Computed values

| Compound | Space group | Case | Functional | Remark | Result |
|---|---|---|---|---|---|
| InY2Zn | P4/mmm | - | PBEsol | - | theoretical electronic band gap 0.00 eV |
| Pd3Pt4 | Immm | (0 1 0) surface plane, 7.8 Å thick layer | HSE06 | doubtful: it includes the strain energy of another functional's geometry | surface energy γ 1.77 J/m2 |